First-principles data

According to DD-PBE0 on HSE06 geometries, the vacancy–H complex (Vac$_\text{Al}$–H$_\text{i}$) in alpha-Al$_2$O$_3$ [R-3c] (charge -1, spin 1/2, about C1 symmetry, nucleus: Al with 6 O at 1.82 to 1.98 Å, 1.93 Å from the atom with the most spin) has a quadrupole coupling eQVzz/h of ²⁷Al of 3.16 MHz and a net spin on the atom (in its Voronoi cell) of -0.007 electrons.
According to DD-PBE0 on HSE06 geometries, a C dopant on a N site (CN) in wurtzite AlN [P6$_3$mc] (charge +2, spin 1/2, about Cs symmetry, nucleus: Al with 3 N at 1.85 to 1.88 Å and 1 C at 1.95 Å, 1.95 Å from the atom with the most spin) (remark: this charge is never the stable one; the ground state is unsure) has a quadrupole coupling eQVzz/h of ²⁷Al of 5.19 MHz and a net spin on the atom (in its Voronoi cell) of 0.006 electrons.